{"formula": "glassy SiO2 of low density", "case": "reaction Si-O + HF → Si-F + H-O of one molecule with one Si-O bond, for one 1.62 Å Si–O bond chosen for its low-energy transition state, attacked Si coordinated by 4 O, leaving O by 2 Si, Si–O–Si angle 129°", "xc": "transition-state theory on r²SCAN+rVV10", "remark": "not checked against measurements; the glass is a bond-switching model; the attacked bond doesn't fully break; no tunnelling or back reaction", "log10 of the pre-exponential factor in s⁻¹ at 25 °C, including the zero-point contribution": 12.9, "log10 of the first-order rate constant in s⁻¹ at 400 °C for a molecule adjacent to the bond": 6.7, "log10 of the reaction rate per bond in s⁻¹ at 400 °C, in equilibrium with the gas at 1 bar": 2.9, "log10 of the pre-exponential factor in s⁻¹ at 400 °C, including the zero-point contribution": 12.0, "log10 of the first-order rate constant in s⁻¹ at 900 °C for a molecule adjacent to the bond": 8.7, "log10 of the reaction rate per bond in s⁻¹ at 900 °C, in equilibrium with the gas at 1 bar": 4.1}
{"formula": "a-SiC:H (42 at.% H, Si40C44H60)", "case": "reaction Si-CH3 + H2 → Si-H + CH4 of one molecule with one Si-CH3 bond, attack at Si in 4-fold C coordination, breaking a typical 1.86 Å bond to C, which has 3 H and 1 Si nearest neighbors and bond angles of 107°, 113° and 114° with that bond", "xc": "transition-state theory on r²SCAN+rVV10", "remark": "not checked against measurements; the glass is a bond-switching model; other bonds change too; no tunnelling or back reaction", "log10 of the pre-exponential factor in s⁻¹ at 900 °C, including the zero-point contribution": 11.2}
{"formula": "SiN:H (Si-rich, amorphous, H content 13 at.%, model Si52N56H16)", "case": "reaction Si-N + H2O → Si-OH + H-N of one molecule with one Si-N bond, at one 1.81 Å bond picked for a low product, with the attacked Si bonded to 1 H, 2 N and 1 Si, and the leaving N to 3 Si at angles of 107° and 133° to the bond", "xc": "transition-state theory on r²SCAN+rVV10", "remark": "not checked against measurements; the glass is a bond-switching model; no tunnelling or back reaction", "log10 of the pre-exponential factor in s⁻¹ at 25 °C, including the zero-point contribution": 12.8, "log10 of the first-order rate constant in s⁻¹ at 400 °C for a molecule adjacent to the bond": 4.3, "log10 of the pre-exponential factor in s⁻¹ at 400 °C, including the zero-point contribution": 11.8, "log10 of the first-order rate constant in s⁻¹ at 900 °C for a molecule adjacent to the bond": 7.2, "log10 of the pre-exponential factor in s⁻¹ at 900 °C, including the zero-point contribution": 11.5}
{"formula": "amorphous fluorinated silicon oxide (SiOF) with 7 at.% fluorine (simulation cell Si36F8O68)", "case": "reaction Si-F + HF → Si-F + HF of one molecule with one Si-F bond, evaluated at one typical 1.58 Å bond, with the attacked Si centre forming one Si–F bond (1.58 Å) and three Si–O bonds (1.60, 1.61, 1.61 Å), and the displaced F linked to 1 Si", "xc": "transition-state theory on r²SCAN+rVV10", "remark": "not checked against measurements; the glass is a bond-switching model; no tunnelling or back reaction", "log10 of the pre-exponential factor in s⁻¹ at 900 °C, including the zero-point contribution": 11.8}
{"formula": "organosilicate glass (SiCOH) with two methyl groups to three Si (modelled as Si27C18O45H54)", "case": "reaction Si-CH3 + HF → Si-F + CH4 of one molecule with one Si-CH3 bond, at one 1.83 Å bond picked for a low transition state, with the attacked Si bonded to 3 O and 1 C, and the leaving C to 3 H and 1 Si at angles of 109°, 110° and 113° to the bond", "xc": "transition-state theory on r²SCAN+rVV10", "remark": "not checked against measurements; the glass is a bond-switching model; no tunnelling or back reaction", "log10 of the pre-exponential factor in s⁻¹ at 25 °C, including the zero-point contribution": 13.8, "log10 of the first-order rate constant in s⁻¹ at 400 °C for a molecule adjacent to the bond": -0.2, "log10 of the reaction rate per bond in s⁻¹ at 400 °C, in equilibrium with the gas at 1 bar": -4.2, "log10 of the pre-exponential factor in s⁻¹ at 400 °C, including the zero-point contribution": 12.9, "log10 of the first-order rate constant in s⁻¹ at 900 °C for a molecule adjacent to the bond": 5.0, "log10 of the reaction rate per bond in s⁻¹ at 900 °C, in equilibrium with the gas at 1 bar": 0.0}
{"formula": "glassy Si2N2O", "case": "reaction Si-O + NH3 → Si-NH2 + H-O of one molecule with one Si-O bond, one 1.67 Å bond chosen for a low-energy final state, first coordination shell 2 O + 2 N around the attacked Si and 2 Si around the leaving O, whose bond angle is 89°", "xc": "transition-state theory on r²SCAN+rVV10", "remark": "not checked against measurements; a learned potential made the glass; a higher saddle may lie on the way; no tunnelling or back reaction", "log10 of the pre-exponential factor in s⁻¹ at 900 °C, including the zero-point contribution": 13.7}
{"formula": "PSG with a 1:8 P:Si atomic ratio (modeled as Si32P4O74)", "case": "reaction P-O + HCl → P-Cl + H-O of one molecule with one P-O bond, one typical site, d(P–O) = 1.57 Å, ∠P–O–Si = 122°, attacked P coordination 4 O, leaving O coordination 1 P + 1 Si", "xc": "transition-state theory on r²SCAN+rVV10", "remark": "not checked against measurements; the glass is a bond-switching model; no tunnelling or back reaction", "log10 of the pre-exponential factor in s⁻¹ at 900 °C, including the zero-point contribution": 11.6}
{"formula": "hydrogenated amorphous silicon carbonitride (SiCN:H) with 39% H (modelled as Si36N22C28H54)", "case": "reaction Si-N + HCl → Si-Cl + H-N of one molecule with one Si-N bond, at one 1.77 Å bond picked for a low transition state, with the attacked Si bonded to 1 H, 1 N and 2 C, and the leaving N to 1 H and 2 Si at angles of 114° and 121° to the bond", "xc": "transition-state theory on r²SCAN+rVV10", "remark": "not checked against measurements; the glass is a bond-switching model; the highest of 2 saddles; a higher saddle may lie on the way; no tunnelling or back reaction", "log10 of the pre-exponential factor in s⁻¹ at 25 °C, including the zero-point contribution": 11.4, "log10 of the first-order rate constant in s⁻¹ at 400 °C for a molecule adjacent to the bond": 9.5, "log10 of the reaction rate per bond in s⁻¹ at 400 °C, in equilibrium with the gas at 1 bar": 5.7, "log10 of the pre-exponential factor in s⁻¹ at 400 °C, including the zero-point contribution": 11.3, "log10 of the first-order rate constant in s⁻¹ at 900 °C for a molecule adjacent to the bond": 10.2, "log10 of the reaction rate per bond in s⁻¹ at 900 °C, in equilibrium with the gas at 1 bar": 5.4}
{"formula": "Si40O40N18C10H14 model of amorphous SiOCN with 11 at.% hydrogen", "case": "reaction Si-O + H2 → Si-H + H-O of one molecule with one Si-O bond, one site picked for a low-lying TS, d(Si–O) = 1.67 Å, ∠Si–O–Si = 158°, attacked Si bound to 3 O + 1 C, leaving O to 2 Si", "xc": "transition-state theory on r²SCAN+rVV10", "remark": "not checked against measurements; the glass is a bond-switching model; other bonds change too; the highest of 2 saddles; rough, as the saddle's unstable mode wasn't resolved; no tunnelling or back reaction", "log10 of the pre-exponential factor in s⁻¹ at 25 °C, including the zero-point contribution": 9.2, "log10 of the first-order rate constant in s⁻¹ at 400 °C for a molecule adjacent to the bond": -4.4, "log10 of the reaction rate per bond in s⁻¹ at 400 °C, in equilibrium with the gas at 1 bar": -8.4, "log10 of the pre-exponential factor in s⁻¹ at 400 °C, including the zero-point contribution": 10.1, "log10 of the first-order rate constant in s⁻¹ at 900 °C for a molecule adjacent to the bond": 1.9, "log10 of the reaction rate per bond in s⁻¹ at 900 °C, in equilibrium with the gas at 1 bar": -2.2}
{"formula": "glassy MgAl2O4", "case": "reaction Mg-O + H2O → Mg-OH + H-O of one molecule with one Mg-O bond, at one 2.14 Å bond picked for a low product, with the attacked Mg bonded to 5 O, and the leaving O to 2 Al and 2 Mg at angles of 106°, 116° and 130° to the bond", "xc": "transition-state theory on r²SCAN+rVV10", "remark": "not checked against measurements; a learned potential made the glass; other bonds change too; no tunnelling or back reaction", "log10 of the pre-exponential factor in s⁻¹ at 25 °C, including the zero-point contribution": 12.7, "log10 of the pre-exponential factor in s⁻¹ at 400 °C, including the zero-point contribution": 12.9, "log10 of the pre-exponential factor in s⁻¹ at 900 °C, including the zero-point contribution": 13.0}
{"formula": "glassy GeO2", "case": "reaction Ge-O + H2O → Ge-OH + H-O of one molecule with one Ge-O bond, representative scissile bond of 1.76 Å, attacked Ge center 4-fold coordinated by O, departing O 2-fold by Ge with a bond angle of 126°", "xc": "transition-state theory on r²SCAN+rVV10", "remark": "not checked against measurements; a learned potential made the glass; other bonds change too; the highest of 2 saddles; includes the molecule's move from another atom, where it may react more easily; no tunnelling or back reaction", "log10 of the pre-exponential factor in s⁻¹ at 25 °C, including the zero-point contribution": 14.5, "log10 of the first-order rate constant in s⁻¹ at 400 °C for a molecule adjacent to the bond": 2.9, "log10 of the pre-exponential factor in s⁻¹ at 400 °C, including the zero-point contribution": 13.7, "log10 of the first-order rate constant in s⁻¹ at 900 °C for a molecule adjacent to the bond": 7.2, "log10 of the pre-exponential factor in s⁻¹ at 900 °C, including the zero-point contribution": 13.4}
{"formula": "glassy Al2SiO5", "case": "reaction Si-O + NH3 → Si-NH2 + H-O of one molecule with one Si-O bond, for one 1.61 Å Si–O bond chosen for a low-energy transition state, attacked Si bonded to 4 O, leaving O bonded to 1 Si and 1 Al with a bond angle of 122°", "xc": "transition-state theory on r²SCAN+rVV10", "remark": "not checked against measurements; a learned potential made the glass; other bonds change too; includes the molecule's move from another atom, where it may react more easily; rough, as the saddle's unstable mode wasn't resolved; the attacked bond doesn't fully break; no tunnelling or back reaction", "log10 of the pre-exponential factor in s⁻¹ at 25 °C, including the zero-point contribution": 13.7, "log10 of the pre-exponential factor in s⁻¹ at 400 °C, including the zero-point contribution": 13.2, "log10 of the pre-exponential factor in s⁻¹ at 900 °C, including the zero-point contribution": 13.0}